Computed values

ZrVAt6 (space group P-31m), neutral interstitial Zr (Zr_i), 24-atom supercell; r2SCAN+D3(BJ); largest shift of a host atom 0.196 Å
Ra2CaWO6 (space group Fm-3m); r²SCAN; electron effective mass 0.81 electron masses
Al4Ti3O12 (space group R-3); r²SCAN; formation energy -3.31 eV per atom
Ca2Ag, (10-10) film, roughly 7 Å in thickness, outermost Ca sites occupied by La; SCAN+rVV10; work function 2.86 eV
SrTlO2Br (space group P2_1/m); HSE06; theoretical smallest direct gap 3.745 eV
HfZrSn (space group P-62m), (10-10) face, 13.3 Å thick; PBEsol; surface energy 1.98 J/m²
Ti2MoSi2 (space group P4/mbm), neutral Mo-site vacancy (V_Mo), pure-element reservoirs, 40-atom supercell; r²SCAN; formation energy 2.94 eV
SnGe11 (space group Pm), Al dopant on a Ge site (Al_Ge) (site 1 of 11), 1 out of 44; HSE12s; density of states within about 0.4 eV of the Fermi level 0.101 states/eV per atom